First-principles data

## BiSbS3, sheet
HSE06@PBE results
ionization potential: 6.17 eV

## monoclinic Cs2PNO6 [Pm], +2% biaxial strain in the (100) plane
PBEsol results
average electron effective mass: 1.00 m_0